Calculated properties

reaction Ge2H4(g) → GeH2GeH(g) + H(g), parent molecule: digermene by r2SCAN-D4//ωB97X-D3(BJ) (remark: not checked against measurements) → dissociation energy at 0 K 2.80 eV
the gas-phase dissociation P2H4 → PH2PH + H, parent molecule: diphosphane by ωB97M-V//ωB97X-D3(BJ) (remark: not checked against measurements) → dissociation energy at 0 K 3.35 eV
reaction MoClBr2(g) → MoBr2(g) + Cl(g) by CCSD(T)//ωB97X-D3(BJ) (remark: not checked against measurements) → dissociation energy at 0 K 3.90 eV
the gas-phase dissociation MoCpMe(CO)3 → MoCpMe(CO)2 + CO by ωB97M-V//ωB97X-D3(BJ) (remark: not checked against measurements) → dissociation energy at 0 K 1.47 eV